Simulation summary

Ni₆IrCu (space group Fm3̄m, no. 225), (3 3 1) surface plane by r2SCAN meta-GGA => specific surface energy 2.40 J/m2
HgZn₂O₃ (space group Fdd2, no. 43), (0 1 0) surface plane by r2SCAN meta-GGA => specific surface energy 0.67 J/m2